Simulation summary

FeCuLa$_2$O$_6$ (P2$_1$/c); derived from the RPA on the spins' coupling (on r2SCAN+U's orbitals); absolute difference in energy between parallel spins and the best other order by the RPA: 442 meV per magnetic atom